DFT results

Within DFT (PBE), a sheet of ScBiSb2Se2Te4 is found to have a mean distance to the closest neighbouring atom of 2.934 Å, a vertical height h between the lowest and highest atoms of 7.316 Å, a length of lattice vector a of 8.432 Å, a lattice parameter b of 14.61 Å, a mean interatomic distance between bismuth and its 6 nearest neighbouring atoms of 3.063 Å and a mean interatomic distance between scandium and its 6 nearest neighbouring atoms of 2.916 Å.
Within SevenNet-0 (machine-learned potential), TiSnSe4 (Imma) (remark: without LO-TO splitting) is found to have a maximum zone-center phonon frequency (no LO-TO splitting) of 241 cm^-1.
SnPbSi2Ge4 (I-4) was studied in PET-OMAD-S (machine-learned potential), where its arithmetic mean of the Voigt and Reuss shear moduli equals 28.46 GPa, its isotropic Young's modulus in the Voigt–Reuss–Hill (VRH) scheme equals 73.50 GPa, its highest Gamma-point phonon wavenumber of the calculated cell equals 374.3 cm^-1, its formation energy referenced to the I-42d phases of SnSiGe2 and PbSiGe2 equals 1.107 meV/atom, its VRH Poisson's ratio equals 0.291 and its polycrystalline longitudinal sound velocity equals 4.171 km s⁻¹.
The (11-20) surface of GaAlP2 (P3m1) (9.7 Å film) was studied in DFT (PBE), where its mean distance to the closest neighbouring atom equals 2.351 Å, its film thickness t from the outermost nuclear positions equals 8.106 Å and its shortest interatomic contact equals 2.309 Å.
The (11-20) surface of Zn4SSe2Te (P3m1) (10.2 Å film) was studied in DFT (PBE), where its ionization potential (IP) equals 5.37 eV.
Within DFT (PBE), ZnCd2Sb2P4 (P-42m) is found to have a density of electronic states g(E) within roughly 0.4 eV on either side of the Fermi level of 0.204 states/eV per atom, an arithmetic mean of the Voigt and Reuss shear moduli of 10.91 GPa, an isotropic Young's modulus in the Voigt–Reuss–Hill (VRH) scheme of 30.58 GPa and a highest Gamma-point phonon wavenumber of the calculated cell of 269.6 cm^-1.
a (110)-oriented ordered Rb0.5K0.5Br0.5I0.5 surface (P4/mmm) (10.6-Å-thick slab) was studied in DFT (PBE), where its surface energy per unit area equals 0.09 J/m^2.
Within r2SCAN meta-GGA, the (010) surface of TiTaNbC3 (Imm2) (8.8 Å film) is found to have a density of electronic states g(E) within roughly 0.2 eV on either side of the Fermi level of 0.223 states/eV per atom.
Within DFT (PBE), the (010) surface of BaAu2PbO4 (C2/m) (9.5 Å film) (remark: doubtful) is found to have an E_vac − EF of 4.65 eV.
Within DFT (PBE), a (010)-oriented AgCuS2 surface (P2_1/c) (4.7-Å-thick slab) is found to have a computed band gap of 0.00 eV.
Within DFT (PBEsol), an ultrathin sheet of In2GaS3 (remark: doubtful: the cell and its end members may not have kept one structure) is found to have an E_mix (reference: InS and GaS sheets of the same type) of 6.031 meV/atom.
ordered Sc0.6Al0.4N (I4/mmm) was studied in r²SCAN+rVV10, where its computed widest band gap in the vicinity of the Fermi level equals 0.651 eV and its computed HOMO-LUMO gap equals 0.651 eV.
Experimentally, bulk Cs2O (R-3m) has a band gap of 2.0 eV (approximate). Within HSE06@PBE, a (11-20)-oriented Cs2O surface (R-3m) (8.5-Å-thick slab) is found to have a computed band gap of 1.88 eV.
K2La2ZrSn3O12 (I4mm) was studied in DFT (PBE), where its highest Gamma-point phonon wavenumber of the calculated cell equals 781.8 cm^-1.
A slab cut parallel to the (100) plane of MgSiO3 (thickness: approx. 12 Å, indexing: ordered cell) was studied in DFT (PBEsol), where its ionization potential (IP) equals 7.74 eV.
Within SevenNet-l3i5+D3(BJ) (machine-learned potential), a (100)-oriented Cd3F2Br4 surface (I4/mmm) (12.2-Å-thick slab) is found to have a surface energy per unit area of 0.20 J/m^2.
Within DFT (PBE), a neutral Ag_Ba center in Ba2NaAgCu2O4 (P-1) (30-site supercell, all Δμ = 0 relative to the elemental phases) (remark: doubtful) is found to have a formation energy of 5.33 eV.
Within r2SCAN meta-GGA, a (110)-oriented Fe3CoB2 surface (Fmm2) (7.2-Å-thick slab) is found to have a density of electronic states g(E) within roughly 0.2 eV on either side of the Fermi level of 0.531 states/eV per atom, a spin polarization ratio near the Fermi energy of -52.15 % and a maximum local spin moment of 2.839 μB.
A neutral Ge-on-Si antisite (site 2 of 10) in Ge2Si5 (Cm) (42-atom cell) was studied in DFT (PBE), where its computed widest band gap in the vicinity of the Fermi level equals 0.552 eV and its computed HOMO-LUMO gap equals 0.552 eV.
The (010) surface of InGaAlP3 (Cm) (4.0 Å film) was studied in DFT (PBE), where its mean distance to the closest neighbouring atom equals 2.345 Å, its film thickness t from the outermost nuclear positions equals 2.451 Å and its shortest interatomic contact equals 2.306 Å.
Pb4Zr2TiSnO12 (I4mm) was studied in PBE0, where its computed band gap equals 4.13 eV.
As measured, Cd0.4Zn0.6O (alloy, wurtzite, P63mc) has an optical gap of 2.95 eV (direct, electrodeposited polycrystalline film, optical transmission). ordered Cd0.4Zn0.6O (Cm) was studied in DFT (PBEsol) (remark: doubtful: the gap is so narrow that the bands may be crossed or inverted), where its computed band gap equals 0.04 eV.
Within DFT-LDA, a neutral Te vacancy (next to 3 Ti) in TiMoSe2Te2 (P3m1) (24-atom cell, from the pure elements) (remark: doubtful: it includes the strain energy of another functional's geometry) is found to have a formation energy of 0.77 eV.
ordered Sn0.5Si0.5S0.25Se1.75 (P1) was studied in r2SCAN meta-GGA, where its computed band gap equals 2.03 eV.